MgHfN2 in P3m1, -1.5% biaxial strain in the (11-20) plane by PET-MAD-S 1.6 (machine-learned potential) -> energy relative to the unstrained structure 6.875 meV/atom, mean in-plane stress σ_∥ (positive = tensile) -6.053 GPa
C4H10F4SiS2 in No. 14 by LDA -> formation energy -1.01 eV atom⁻¹
Ag3Mn2Hf in No. 123 by PBEsol -> volume 16.4 Å³/atom
Al5InP5Sb in No. 8 by r2SCAN -> calculated lowest direct band-gap energy E_dir 1.151 eV